First-principles data

Calculations on the point defect Cu(i)[0] in tetragonal CuCo2Te4 in I4_1/amd (28-atom simulation cell, with respect to the elemental phases) with r2SCAN+rVV10 yield a defect formation enthalpy ΔH_f of 0.87 eV.
Calculations on a neutral H interstitial in Hf3GaN in Cmcm (30-atom cell, from the pure elements) with rMS-RPBEl (remark: doubtful: it includes the strain energy of another functional's geometry) yield a defect formation enthalpy ΔH_f of -0.42 eV.
Calculations on Zn substituting for Ga (site 4 of 6) in Ga6N3P2As in Pm (1 in 12) with DFT-PBEsol yield a mean density of states in a window of roughly ±0.4 eV centred on E_F of 0.076 states/eV per atom.
With DFT-HSE06, we obtain for the point defect V(O)[0] in rhombohedral LuScB2O6 in R-3 (calculated in a cell of 40 atoms) a calculated largest energy gap near the Fermi level of 3.828 eV and a calculated occupied-unoccupied gap of 3.828 eV.